Computed values

Crystal & System & Functional & Remark & Result \\
\hline
trimethylsilylated α-cristobalite SiO$_{2}$(101) (2.4 OSiMe3/nm², 2.4 OH/nm²) & surface C atom (bonded to 3 H, and to C of the adsorbate; 1.1 Å below the adsorbate-free surface's top heavy atom) beside reacted acetylacetone (enol) (turned into C6H11O2 (with CH3 from the slab, on Si)), surface concentration Γ = 0.61 nm⁻² & r2SCAN ΔSCF on r2SCAN+rVV10 geometries & its lab check passed, but had no case like this; one of several forms of this termination; other products may be lower & core-level C 1s binding energy (from the vacuum level of the adsorbate-free surface, calibrated to one measured line) 289.14 eV \\
0.25 ML O(hcp)/Ru(0001)-(2×2) & C atom (in C2H5; bonded to 3 H and C) of reacted GaEt3 (split into C4H10Ga (on Ru) and C2H5 (on Ru)), surface concentration Γ = 0.99 nm⁻² & PBEsol ΔSCF on r2SCAN+rVV10 geometries & its lab check passed, but had no case like this; other products may be lower & core-level C 1s binding energy (from the Fermi level, calibrated to one measured line) 283.75 eV \\
clean Mo(110) surface & C atom (in C2H5S; bonded to 3 H and C) of the adsorbed product of the step EtSH → SEt* + H* (EtSH dissociates at a bond to H), surface concentration Γ = 0.89 nm⁻² & r2SCAN ΔSCF on r2SCAN+rVV10 geometries & its lab check passed, but had no case like this; the product may have lower forms & core-level C 1s binding energy (from the Fermi level, calibrated to one measured line) 285.17 eV \\
bare NiSi(010), in the setting Pnma, whose b is the shortest axis & C atom (in C4F6, which has no bond to the surface; bonded to F and 2 C; one of 2 alike) of reacted octafluorocyclobutane (split into C4F6 (with no bond to the surface) and 2 × F (on Si)), coverage 0.89 per nm² & RPBE ΔSCF on r2SCAN+rVV10 geometries & its lab check passed, but had no case like this; the thin slab distorts; the surface is metastable, as it has a lower form; other products may be lower; a charge-transfer final state, so the main line may lie higher & core-level C 1s binding energy (from the Fermi level, calibrated to one measured line) 287.32 eV \\
hydroxylated monoclinic ZrO2(-111), with 4.5 bridging OH per nm² & C atom (in C4H10O3P; bonded to 2 H and 2 C; one of 2 alike) of reacted BuPO3H2 (split into C4H10O3P (on Zr) and H (on O)), coverage 0.75 per nm² & PBEsol ΔSCF on r2SCAN+rVV10 geometries & its lab check passed, but had no case like this; other products may be lower & core-level C 1s binding energy (from the vacuum level of the adsorbate-free surface, calibrated to one measured line) 289.95 eV \\
pristine α-Al$_{2}$O$_{3}$(0001) & C atom (bonded to 3 H and Al, and to Al of the surface; one of 3 alike) of intact adsorbed AlMe3, surface concentration Γ = 0.73 nm⁻² & PBEsol ΔSCF on r2SCAN+rVV10 geometries & its lab check passed, but had no case like this; at best metastable, as a reacted form is lower & core-level C 1s binding energy (from the vacuum level of the adsorbate-free surface, calibrated to one measured line) 289.66 eV \\
bare Si(100), with buckled dimers (p(2×2)) & C atom (in C9H17HfN2; bonded to H, 2 C and Hf; one of 5 alike) of the adsorbed product of the step HfCp(NMe2)3 → Hf(C5H5)(NMe2)2* + NMe2*, coverage 0.85 per nm² & r2SCAN ΔSCF on r2SCAN+rVV10 geometries & its lab check passed, but had no case like this; the product may have lower forms & core-level C 1s binding energy (from the vacuum level of the adsorbate-free surface, calibrated to one measured line) 290.13 eV \\
β-Si$_{3}$N$_{4}$(0001) slab terminated by 6.0 NH$_{2}$ and 6.0 NH per square nanometer of surface & C atom (in C6O6W; bonded to O and W; one of 5 alike) of reacted W(CO)6 (turned into C6H2NO6W (with NH2 from the slab, on Si)), surface concentration Γ = 0.67 nm⁻² & HSE06 ΔSCF on r2SCAN+rVV10 geometries & its lab check passed, but had no case like this; other products may be lower & core-level C 1s binding energy (from the vacuum level of the adsorbate-free surface, calibrated to one measured line) 291.14 eV \\
bare RuAl(110) surface & C atom (bonded to 3 H and C; C-C 1.53 Å; one of 2 alike) of intact adsorbed GaEt3, surface concentration Γ = 1.00 nm⁻² & r2SCAN ΔSCF on r2SCAN+rVV10 geometries & its lab check passed, but had no case like this; partly dissociated, with a bond stretched by over 18%; at best metastable, as a reacted form is lower & core-level C 1s binding energy (from the Fermi level, calibrated to one measured line) 284.55 eV \\
pristine (001) facet of C54-type TiSi$_{2}$ & C atom (bonded to 3 H and Si; one of 4 alike) of intact adsorbed SiMe3(NHSiMe3), surface concentration Γ = 0.64 nm⁻² & r2SCAN ΔSCF on r2SCAN+rVV10 geometries & its lab check passed, but had no case like this; the thin slab distorts; the surface is metastable, as it has a lower form; a bond of the surface opens; the hole is probably overscreened in this small cell & core-level C 1s binding energy (from the Fermi level, calibrated to one measured line) 284.97 eV \\
clean Ir(111) surface & C atom (bonded to O and Mo; one of 3 alike) of intact adsorbed Mo(CO)6, surface concentration Γ = 0.98 nm⁻² & RPBE ΔSCF on r2SCAN+rVV10 geometries & its lab check passed, but had no case like this; at best metastable, as a reacted form is lower & core-level C 1s binding energy (from the Fermi level, calibrated to one measured line) 285.49 eV \\
bare TiN(100) surface & C atom (in C8H10O2Ru; bonded to 3 C and Ru; one of 2 alike) of the adsorbed product of the step Ru(dmbd)(CO)3 → Ru(dmbd)(CO)2* + CO* (dmbd = 2,3-dimethylbutadiene), surface concentration Γ = 0.86 nm⁻² & PBEsol ΔSCF on r2SCAN+rVV10 geometries & its lab check passed, but had no case like this; the product may have lower forms; a charge-transfer final state, so the main line may lie higher & core-level C 1s binding energy (from the Fermi level, calibrated to one measured line) 285.08 eV \\
pristine am-InGaZnO$_{4}$ surface & C atom (bonded to H, 2 C and Zr; one of 5 alike) of intact adsorbed ZrCp(NMe2)3, surface concentration Γ = 0.86 nm⁻² & HSE06 ΔSCF on r2SCAN+rVV10 geometries & its lab check passed, but had no case like this; one small patch, and a learned potential made the glass; at best metastable, as a reacted form is lower & core-level C 1s binding energy (from the vacuum level of the adsorbate-free surface, calibrated to one measured line) 290.90 eV \\